{"compound": "HfO2 in the polar orthorhombic Pca2_1 structure with Y replacing 3.12% and Sc replacing 3.12% of the cations, charge-balanced by vacancies on 1.56% of the O sites", "system": "zero stress, single Hf30YScO63 SQS, homogeneous polarization switching via Pbcm, O ions crossing the cation planes", "method": "GGA-PBEsol", "remark": "the same calculation in r2SCAN+rVV10 missed its lab check; real films switch at far lower fields", "intrinsic Ec from the steepest slope of the path (forward) [MV/cm]": 18.4, "backward-switching intrinsic Ec, from the steepest gradient of the energy–polarization path [MV/cm]": 18.4}
{"compound": "polar o-ZrO2 with 6.25% of the cations replaced by Sc and 1.56% of the O sites left vacant as compensation", "system": "(111) film, -2% biaxial strain, Zr30Sc2O63 SQS cell, homogeneous polarization switching via the tetragonal phase", "method": "r2SCAN+rVV10", "remark": "this method missed its lab check; probably an upper bound; real films switch at far lower fields", "intrinsic Ec from the steepest slope of the path (forward) [MV/cm]": 7.4, "backward-switching intrinsic Ec, from the steepest gradient of the energy–polarization path [MV/cm]": 7.4}
{"compound": "B-substituted wurtzite AlN (8.33% cation-site substitution)", "system": "(0001) film, +2% biaxial strain, Al44B4N48 SQS cell, homogeneous polarization switching via the h-BN-like structure", "method": "r2SCAN+rVV10", "remark": "this method missed its lab check; real films switch at far lower fields", "intrinsic Ec from the steepest slope of the path (forward) [MV/cm]": 28.9, "backward-switching intrinsic Ec, from the steepest gradient of the energy–polarization path [MV/cm]": 29.0}
{"compound": "polar orthorhombic HfO2 containing Zr on 75% of the cation sites in a planar arrangement, adjacent cation planes normal to the a axis being filled in turn", "system": "Zr24Hf8O64 cell at zero stress, coherent polarization reversal via the tetragonal structure", "method": "DFT-LDA", "remark": "the same calculation in r2SCAN+rVV10 missed its lab check; real films switch at far lower fields", "intrinsic Ec from the steepest slope of the path (forward) [MV/cm]": 12.8, "backward-switching intrinsic Ec, from the steepest gradient of the energy–polarization path [MV/cm]": 12.8}
{"compound": "ZrO2 (polar orthorhombic, No. 29) doped with Y and Mo on 12.5% and 6.25% of the cation sites respectively", "system": "zero stress, single Zr26Y4Mo2O64 SQS cell, homogeneous polarization switching with polar and spacer layers interchanged", "method": "GGA-PBEsol", "remark": "the same calculation in r2SCAN+rVV10 missed its lab check; real films switch at far lower fields", "intrinsic Ec from the steepest slope of the path (forward) [MV/cm]": 7.1, "backward-switching intrinsic Ec, from the steepest gradient of the energy–polarization path [MV/cm]": 6.9}
{"compound": "polar o-ZrO2 with 3.12% of the cations replaced by Ba and 1.56% of the O sites left vacant as compensation", "system": "uniform switching with polar-spacer interchange, (001) film, ε_biax = -1%, one quasirandom Zr31BaO63 cell", "method": "DFT-LDA", "remark": "the same calculation in r2SCAN+rVV10 missed its lab check; real films switch at far lower fields", "intrinsic Ec from the steepest slope of the path (forward) [MV/cm]": 9.3, "backward-switching intrinsic Ec, from the steepest gradient of the energy–polarization path [MV/cm]": 7.0}
{"compound": "polar o-Hf0.5Zr0.5O2 with 6.25% of the cations replaced by Mn and 3.12% of the O sites left vacant as compensation", "system": "unstressed, one Hf15Zr15Mn2O62 SQS, uniform polarization inversion, polar → tetragonal → reversed polar", "method": "GGA-PBEsol", "remark": "the same calculation in r2SCAN+rVV10 missed its lab check; real films switch at far lower fields", "intrinsic Ec from the steepest slope of the path (forward) [MV/cm]": 10.4, "backward-switching intrinsic Ec, from the steepest gradient of the energy–polarization path [MV/cm]": 6.6}
{"compound": "Y-substituted wurtzite Al0.75Sc0.25N (16.7% cation-site substitution)", "system": "(0001) film, 0% biaxial strain, Al28Sc12Y8N48 SQS cell, homogeneous polarization switching via the h-BN-like structure", "method": "r2SCAN+rVV10", "remark": "this method missed its lab check; real films switch at far lower fields", "intrinsic Ec from the steepest slope of the path (forward) [MV/cm]": 22.2, "backward-switching intrinsic Ec, from the steepest gradient of the energy–polarization path [MV/cm]": 23.0}
{"compound": "polar orthorhombic (Pca21) Hf0.5Zr0.5O2", "system": "(111) film, 0% biaxial strain, Hf16Zr16O64 SQS cell, homogeneous polarization switching via the tetragonal phase", "method": "r2SCAN meta-GGA", "remark": "the same calculation in r2SCAN+rVV10 missed its lab check; real films switch at far lower fields", "intrinsic Ec from the steepest slope of the path (forward) [MV/cm]": 14.7, "backward-switching intrinsic Ec, from the steepest gradient of the energy–polarization path [MV/cm]": 14.8}
{"compound": "Ga-substituted wurtzite Al0.67Sc0.33N (16.7% cation-site substitution)", "system": "(0001) film, 0% biaxial strain, Al24Sc16Ga8N48 SQS cell, homogeneous polarization switching via the h-BN-like structure", "method": "r2SCAN+rVV10", "remark": "this method missed its lab check; real films switch at far lower fields", "intrinsic Ec from the steepest slope of the path (forward) [MV/cm]": 23.6, "backward-switching intrinsic Ec, from the steepest gradient of the energy–polarization path [MV/cm]": 23.6}
{"compound": "polar orthorhombic (Pca21) Hf0.5Zr0.5O2 with Al on 3.12% of the cation sites, Ga on 3.12% of the cation sites and compensating vacancies on 1.56% of the O sites", "system": "stress-free, one quasi-random Hf15Zr15AlGaO63 cell, uniform polarization reversal with the polar and spacer layers swapping roles", "method": "r2SCAN+rVV10", "remark": "this method missed its lab check; real films switch at far lower fields", "intrinsic Ec from the steepest slope of the path (forward) [MV/cm]": 8.3, "backward-switching intrinsic Ec, from the steepest gradient of the energy–polarization path [MV/cm]": 6.4}
{"compound": "B-substituted wurtzite AlN (16.7% cation-site substitution)", "system": "(0001) film, -1% biaxial strain, Al40B8N48 SQS cell, homogeneous polarization switching via the h-BN-like structure", "method": "r2SCAN+rVV10", "remark": "this method missed its lab check; real films switch at far lower fields", "intrinsic Ec from the steepest slope of the path (forward) [MV/cm]": 40.8, "backward-switching intrinsic Ec, from the steepest gradient of the energy–polarization path [MV/cm]": 40.2}
{"compound": "polar orthorhombic (Pca21) HfO2 with La on 12.5% of the cation sites and Mo on 6.25% of the cation sites", "system": "stress-free, one quasi-random Hf26La4Mo2O64 cell, uniform polarization reversal with oxygen crossing the cation planes, through Pbcm", "method": "GGA-PBEsol", "remark": "the same calculation in r2SCAN+rVV10 missed its lab check; real films switch at far lower fields", "intrinsic Ec from the steepest slope of the path (forward) [MV/cm]": 17.4, "backward-switching intrinsic Ec, from the steepest gradient of the energy–polarization path [MV/cm]": 21.6}
{"compound": "Y-substituted wurtzite Al0.75Sc0.25N (8.33% cation-site substitution)", "system": "(0001) film, -3% biaxial strain, Al32Sc12Y4N48 SQS cell, homogeneous polarization switching via the h-BN-like structure", "method": "GGA-PBEsol", "remark": "the same calculation in r2SCAN+rVV10 missed its lab check; real films switch at far lower fields", "intrinsic Ec from the steepest slope of the path (forward) [MV/cm]": 35.1, "backward-switching intrinsic Ec, from the steepest gradient of the energy–polarization path [MV/cm]": 33.7}
{"compound": "polar orthorhombic (Pca21) ZrO2", "system": "(001) orientation, 0% biaxial strain, uniform P reversal, +P → tetragonal → -P", "method": "r2SCAN meta-GGA", "remark": "the same calculation in r2SCAN+rVV10 missed its lab check; real films switch at far lower fields", "intrinsic Ec from the steepest slope of the path (forward) [MV/cm]": 10.6, "backward-switching intrinsic Ec, from the steepest gradient of the energy–polarization path [MV/cm]": 10.6}
{"compound": "wurtzite ZnO with uncompensated vacancies on 2.08% of the O sites", "system": "stress-free, Zn48O47 cell, uniform polarization reversal through the layered hexagonal structure", "method": "r2SCAN meta-GGA", "remark": "the same calculation in r2SCAN+rVV10 missed its lab check; real films switch at far lower fields", "intrinsic Ec from the steepest slope of the path (forward) [MV/cm]": 19.6, "backward-switching intrinsic Ec, from the steepest gradient of the energy–polarization path [MV/cm]": 19.6}
{"compound": "Pca2₁ Hf0.5Zr0.5O2 with 6.25% Ce on the cation sites", "system": "uniform switching with polar-spacer interchange, (111) film, ε_biax = +3%, one quasirandom Hf15Zr15Ce2O64 cell", "method": "r2SCAN+rVV10", "remark": "this method missed its lab check; real films switch at far lower fields", "intrinsic Ec from the steepest slope of the path (forward) [MV/cm]": 10.8, "backward-switching intrinsic Ec, from the steepest gradient of the energy–polarization path [MV/cm]": 11.0}
{"compound": "polar orthorhombic (Pca21) ZrO2 with Mn on 9.38% of the cation sites and compensating vacancies on 4.69% of the O sites", "system": "stress-free, one quasi-random Zr29Mn3O61 cell, uniform polarization reversal through the tetragonal structure", "method": "r2SCAN+rVV10", "remark": "this method missed its lab check; a more distorted form of the stress-free polar phase is lower; probably an upper bound; an electronic state is unsure; the tetragonal structure is no minimum here, so the path may pass by others; real films switch at far lower fields", "intrinsic Ec from the steepest slope of the path (forward) [MV/cm]": 5.0, "backward-switching intrinsic Ec, from the steepest gradient of the energy–polarization path [MV/cm]": 4.0}
{"compound": "wurtzite AlN with Nd on 25% of the cation sites", "system": "stress-free, one quasi-random Al36Nd12N48 cell, uniform polarization reversal through the layered hexagonal structure", "method": "r2SCAN meta-GGA", "remark": "the same calculation in r2SCAN+rVV10 missed its lab check; real films switch at far lower fields", "intrinsic Ec from the steepest slope of the path (forward) [MV/cm]": 37.4, "backward-switching intrinsic Ec, from the steepest gradient of the energy–polarization path [MV/cm]": 33.5}
{"compound": "Gd-substituted wurtzite Al0.83Sc0.17N (2.08% cation-site substitution)", "system": "zero pressure, single Al39Sc8GdN48 SQS realization, uniform (no nucleation or domain walls) switching through the layered hexagonal structure", "method": "GGA-PBEsol", "remark": "the same calculation in r2SCAN+rVV10 missed its lab check; real films switch at far lower fields", "intrinsic Ec from the steepest slope of the path (forward) [MV/cm]": 17.2, "backward-switching intrinsic Ec, from the steepest gradient of the energy–polarization path [MV/cm]": 17.5}
{"compound": "polar orthorhombic (Pca21) HfO2", "system": "(111) orientation, 0% biaxial strain, uniform P reversal, +P → tetragonal → -P", "method": "DFT-LDA", "remark": "the same calculation in r2SCAN+rVV10 missed its lab check; real films switch at far lower fields", "intrinsic Ec from the steepest slope of the path (forward) [MV/cm]": 19.6, "backward-switching intrinsic Ec, from the steepest gradient of the energy–polarization path [MV/cm]": 19.7}
{"compound": "Y-substituted wurtzite GaN (33.3% cation-site substitution)", "system": "(0001) film, -3% biaxial strain, Ga32Y16N48 SQS cell, homogeneous polarization switching via the h-BN-like structure", "method": "GGA-PBEsol", "remark": "the same calculation in r2SCAN+rVV10 missed its lab check; real films switch at far lower fields", "intrinsic Ec from the steepest slope of the path (forward) [MV/cm]": 38.0, "backward-switching intrinsic Ec, from the steepest gradient of the energy–polarization path [MV/cm]": 39.7}
{"compound": "wurtzite-structure AlN containing 25 at.% calcium and 25 at.% zirconium relative to total cations", "system": "zero pressure, single Al24Ca12Zr12N48 SQS realization, uniform (no nucleation or domain walls) switching through the layered hexagonal structure", "method": "DFT-LDA", "remark": "the same calculation in r2SCAN+rVV10 missed its lab check; real films switch at far lower fields", "intrinsic Ec from the steepest slope of the path (forward) [MV/cm]": 8.6, "backward-switching intrinsic Ec, from the steepest gradient of the energy–polarization path [MV/cm]": 9.0}
{"compound": "polar orthorhombic (Pca21) HfO2 with Si on 6.25% of the cation sites", "system": "(001) film at -1% biaxial strain, one quasi-random Hf30Si2O64 cell, uniform polarization reversal with the polar and spacer layers swapping roles", "method": "r2SCAN+rVV10", "remark": "this method missed its lab check; real films switch at far lower fields", "intrinsic Ec from the steepest slope of the path (forward) [MV/cm]": 10.5, "backward-switching intrinsic Ec, from the steepest gradient of the energy–polarization path [MV/cm]": 11.1}
{"compound": "polar o-Hf0.5Zr0.5O2 with 6.25% of the cations replaced by Sr and 3.12% of the O sites left vacant as compensation", "system": "zero stress, single Hf15Zr15Sr2O62 SQS, homogeneous polarization switching via Pbcm, O ions crossing the cation planes", "method": "DFT-LDA", "remark": "the same calculation in r2SCAN+rVV10 missed its lab check; real films switch at far lower fields", "intrinsic Ec from the steepest slope of the path (forward) [MV/cm]": 17.8, "backward-switching intrinsic Ec, from the steepest gradient of the energy–polarization path [MV/cm]": 17.9}
{"compound": "polar o-ZrO2 with 3.12% of the cations replaced by Sr and 1.56% of the O sites left vacant as compensation", "system": "uniform switching with polar-spacer interchange, (111) film, ε_biax = -1%, one quasirandom Zr31SrO63 cell", "method": "DFT-LDA", "remark": "the same calculation in r2SCAN+rVV10 missed its lab check; real films switch at far lower fields", "intrinsic Ec from the steepest slope of the path (forward) [MV/cm]": 8.8, "backward-switching intrinsic Ec, from the steepest gradient of the energy–polarization path [MV/cm]": 6.0}
{"compound": "wurtzite Al0.67Sc0.33N with Ga on 8.33% of the cation sites", "system": "(0001) film at +3% biaxial strain, one quasi-random Al28Sc16Ga4N48 cell, uniform polarization reversal through the layered hexagonal structure", "method": "GGA-PBEsol", "remark": "the same calculation in r2SCAN+rVV10 missed its lab check; real films switch at far lower fields", "intrinsic Ec from the steepest slope of the path (forward) [MV/cm]": 7.5, "backward-switching intrinsic Ec, from the steepest gradient of the energy–polarization path [MV/cm]": 7.4}
{"compound": "polar orthorhombic (Pca21) HfO2 with Al on 6.25% of the cation sites, Y on 6.25% of the cation sites and compensating vacancies on 3.12% of the O sites", "system": "stress-free, one quasi-random Hf28Al2Y2O62 cell, uniform polarization reversal with oxygen crossing the cation planes, through Pbcm", "method": "r2SCAN+rVV10", "remark": "this method missed its lab check; the polar phase is strongly distorted; real films switch at far lower fields", "intrinsic Ec from the steepest slope of the path (forward) [MV/cm]": 16.0, "backward-switching intrinsic Ec, from the steepest gradient of the energy–polarization path [MV/cm]": 13.9}
{"compound": "polar orthorhombic (Pca21) HfO2 with Gd on 6.25% of the cation sites and Ta on 6.25% of the cation sites", "system": "stress-free, one quasi-random Hf28Gd2Ta2O64 cell, uniform polarization reversal with oxygen crossing the cation planes, through Pbcm", "method": "GGA-PBEsol", "remark": "the same calculation in r2SCAN+rVV10 missed its lab check; real films switch at far lower fields", "intrinsic Ec from the steepest slope of the path (forward) [MV/cm]": 18.3, "backward-switching intrinsic Ec, from the steepest gradient of the energy–polarization path [MV/cm]": 18.2}
{"compound": "polar orthorhombic Hf0.25Zr0.75O2 (S.G. 29, Pca21), 6.25% O site vacancies, uncompensated", "system": "zero stress, single Zr24Hf8O60 SQS, homogeneous polarization switching via Pbcm, O ions crossing the cation planes", "method": "r2SCAN+rVV10", "remark": "this method missed its lab check; real films switch at far lower fields", "intrinsic Ec from the steepest slope of the path (forward) [MV/cm]": 12.1, "backward-switching intrinsic Ec, from the steepest gradient of the energy–polarization path [MV/cm]": 11.2}
{"compound": "wurtzite-structure AlN containing 4.17 at.% calcium and 4.17 at.% silicon relative to total cations", "system": "zero pressure, single Al44Ca2Si2N48 SQS realization, uniform (no nucleation or domain walls) switching through the layered hexagonal structure", "method": "r2SCAN meta-GGA", "remark": "the same calculation in r2SCAN+rVV10 missed its lab check; real films switch at far lower fields", "intrinsic Ec from the steepest slope of the path (forward) [MV/cm]": 34.0, "backward-switching intrinsic Ec, from the steepest gradient of the energy–polarization path [MV/cm]": 34.2}
{"compound": "Pca2₁ Hf0.5Zr0.5O2 with 6.25% Ge on the cation sites", "system": "(111) film, 0% biaxial strain, Hf15Zr15Ge2O64 SQS cell, homogeneous polarization switching via the tetragonal phase", "method": "GGA-PBEsol", "remark": "the same calculation in r2SCAN+rVV10 missed its lab check; real films switch at far lower fields", "intrinsic Ec from the steepest slope of the path (forward) [MV/cm]": 8.5, "backward-switching intrinsic Ec, from the steepest gradient of the energy–polarization path [MV/cm]": 9.3}